Calculated properties

r²SCAN+rVV10 predicts that a free-standing (111) film of 5 cation layers cut from cubic P-43m HfO2 (at +3% biaxial strain, bare, held to its symmetry) (remark: not checked against measurements; keeps its phase only while its symmetry is held) has an average Bader charge per cation in cation layer 1 from the P+ surface of 2.66 e, an average Bader charge per cation in cation layer 2 from the P+ surface of 2.68 e, an average Bader charge per cation in cation layer 3 from the P+ surface of 2.68 e, an average Bader charge per cation in cation layer 4 from the P+ surface of 2.68 e and an average Bader charge per cation in cation layer 5 from the P+ surface of 2.66 e.
r²SCAN+rVV10 predicts that a free-standing Hf$_{0.5}$Zr$_{0.5}$O$_{2}$ slab (parent phase: monoclinic P21/c, orientation: ($\bar{1}$01), cation layers: 8) (Hf and Zr in alternate planes, with 2 × (O replaced by 2 F) on each face per 35 Å² cell) (remark: not checked against measurements) has a mean Bader charge of the cations in cation layer 1, counted inward from the surface and averaged over the two faces of 2.72 e, a mean Bader charge of the cations in cation layer 2, counted inward from the surface and averaged over the two faces of 2.67 e, a mean Bader charge of the cations in cation layer 3, counted inward from the surface and averaged over the two faces of 2.66 e and a mean Bader charge of the cations in cation layer 4, counted inward from the surface and averaged over the two faces of 2.66 e.